Computed values

Task: estimate the r²SCAN+rVV10 result for a short-circuited Pt(001)/KNbO<sub>3</sub>(001)/Pt(001) capacitor with a tetragonal P4mm film (17 cation planes thick, ending in NbO2, fcc Pt strained to fit the film, abrupt single-domain model) (remark: not checked against measurements; carriers spilled into the film in r2SCAN+rVV10, so barriers and fields reflect a pinned band edge, not the interface).
Answer: P<sub>z</sub>(E = 0) of the mid-film structure 30.1 μC cm⁻²

Task: estimate the optB88-vdW//r²SCAN+rVV10 result for MoO2Cl2 adsorbed on a full inhibitor layer of trimethoxy(propyl)silane (bound by Si(nPr)(OMe)3 + H* → SiC5H13O2* + CH4O; 2.0 per nm²) on amorphous TiO<sub>2</sub> with 4.1 OH/nm² (supercell area of 1.46 nm²) (remark: not checked against measurements; one patch of a glass that a learned potential made).
Answer: molecular E<sub>ads</sub>, negative for exothermic adsorption -1.43 eV